{"formula": "GaN", "sg": "P63mc", "case": "Ga recoil, wurtzite structure, bonded to 4 N, 192-atom cell at 0 K, kicked about 3° off [11-20], 33° from pointing at a bonded neighbour, on a line that passes 0.2 Å from the Ga atom 3.2 Å ahead, one trajectory after a recoil of 74 eV", "xc": "RPBE on r²SCAN geometries", "remark": "not checked against measurements; the pseudopotentials are a few % off in the closest collision", "excess potential energy ΔE_pot over the pristine lattice at the trajectory's highest-energy snapshot [eV]": 47.94}
{"formula": "O diffusion along the Σ9 (114)[1-10] symmetric tilt grain boundary in fcc Ir", "xc": "RPBE", "remark": "the same calculation in r2SCAN missed its lab check", "E_m of interstitial O along [1-10] [eV]": 0.39, "E_m of interstitial O along [22-1] [eV]": 2.44}
{"formula": "CHF3 on clean MgO(100)", "case": "coverage 0.71 per nm², intact", "xc": "RPBE-D3//r²SCAN+rVV10", "remark": "not checked against measurements", "E_slab+ads − E_slab − E_ads,free [eV]": -0.23}
{"formula": "gas-phase dissociation VEt3(OH)⁺ → VEt3 + OH⁺", "xc": "ωB97M-V//ωB97X-D3(BJ)", "remark": "not checked against measurements", "0 K dissociation energy [eV]": 10.33}
{"formula": "Na at the Σ3 (111)[1-10] symmetric tilt grain boundary in fcc Cu", "case": "most stable site, one solute atom per 0.66 nm²", "xc": "r²SCAN", "nearest Cu neighbor distance of the Na solute [Å]": 2.60, "QTAIM charge of the Na solute [e]": 0.74, "Voronoi polyhedral volume of the Na solute atom [Å^3]": 12.5}
{"formula": "AlN(0001) with three of every four top Al atoms bonded to NH2 and the fourth to NH3", "case": "recoil ejection of H from the surface, kick along the outward normal to the H atom, which has 1 H-N bond to the surface and is outermost, 1.00 nm² cell at 0 K, one trajectory after a recoil of 5.737 eV", "xc": "r²SCAN molecular dynamics", "upward displacement of the H atom at 1.71 fs [Å]": 0.53, "upward displacement of the H atom at 3.93 fs [Å]": 1.04, "upward displacement of the H atom at 7.95 fs [Å]": 1.55, "upward displacement of the H atom at 14.23 fs [Å]": 2.05, "upward displacement of the H atom at 21.11 fs [Å]": 2.54, "upward displacement of the H atom at 28.25 fs [Å]": 3.01}
{"formula": "3C-SiC", "case": "P incorporated on the Si sublattice neighboring a C vacancy (PSi–VC), 3C polytype, charge +2, spin 1/2, about C3v symmetry, nucleus: C with 1 P at 1.82 Å and 3 Si at 1.91 Å, 1.82 Å from the atom with the most spin, mean of 3 alike", "xc": "HSE06", "¹³C hyperfine tensor eigenvalue with the smallest absolute value [MHz]": 10.2, "middle principal component of the carbon-13 HFC tensor (ordered by magnitude) [MHz]": 10.4, "largest-magnitude principal value of the ¹³C hyperfine tensor [MHz]": 27.0, "core-polarization correction to the ¹³C Fermi-contact hyperfine coupling [MHz]": -5.34}
{"formula": "amorphous indium gallium zinc oxide with an atomic ratio of In:Ga:Zn = 1:1:2", "case": "O atom (bonded to 2 In and 1 Ga; 3.75 Å from the defect) at an O vacancy with one H 4.3 Å away (charge -1; as H on metal; the missing O was bonded to 2 In and 2 Zn; the metals nearest to the vacant site are In at 1.7 Å, Zn at 1.9 Å, Zn at 2.0 Å, Zn at 2.6 Å and Zn at 3.3 Å)", "xc": "HSE06 on r²SCAN geometries", "remark": "such values missed their lab check; a learned potential made the glass; it may ionize in a larger cell; metals trap two of the electrons, and in HSE06 such forms are almost never as stable as charge +1; includes a lasting rearrangement of the glass", "C_Q(¹⁷O) [MHz]": 3.83}
{"formula": "clean InP (111)A substrate with the (2×2) surface structure", "case": "reaction Sb(CH3)3(g) → Sb(CH3)2* + CH3* (dissociative adsorption; Sb(CH3)2 goes to the P atom and CH3 to the In atom) at two bonded surface atoms (bare In and bare P), 1.80 nm² cell", "xc": "HSE06-D3(BJ)//r²SCAN+rVV10", "remark": "not checked against measurements", "adsorption energy before reaction (negative if bound) [eV]": -0.96, "overall reaction energy, from the separated reactants to the product [eV]": -0.32, "reaction energy at the most stable site found, from separated reactants to product [eV]": -0.98}
{"formula": "exchange reaction Ta(CH3)3Br2(g) + Al(CH3)3(g) → Ta(CH3)4Br(g) + Al(CH3)2Br(g)", "xc": "CCSD(T)//ωB97X-D3(BJ)", "remark": "not checked against measurements", "298 K reaction enthalpy [kJ mol⁻¹]": 19.9}
{"formula": "ZrSe2/Ga2Se3 heterobilayer with polar α-In2Se3-type Ga2Se3", "case": "1×1 on 1×1 cells, the polar layer strained to fit, the polar layer's dipole towards ZrSe2, which lies on its fourfold side", "xc": "rev-vdW-DF2", "remark": "not checked against measurements; rough, as the gap is nearly or fully closed", "electrostatic potential difference (top vacuum minus bottom vacuum) [V]": 0.725}
{"formula": "amorphous In-Ga-Zn oxide (In:Ga:Zn = 5:1:6)", "case": "O atom (bonded to 2 In and 2 Zn; 3.60 Å from the defect) at interstitial H (charge +1; as a hydroxyl; nearest metals Ga at 2.6 Å, In at 2.7 Å, In at 2.8 Å, In at 2.9 Å and Zn at 3.3 Å)", "xc": "r²SCAN", "remark": "such values missed their lab check; a learned potential made the glass; the sign means little, as η is near 1", "C_Q(¹⁷O) [MHz]": -2.77, "asymmetry η_Q of the quadrupole coupling tensor": 0.94}